Computed values

formula, symmetry, system, theory, remark, shear modulus (at small strain) [GPa]
Ni2Al3, "P-3m1, trigonal", "D513 structure, in shear on (0001) along [-12-10], other stresses relaxed", r2SCAN meta-GGA, "the indices depend on the axes' setting, which may be turned 180° about c from the usual one", 103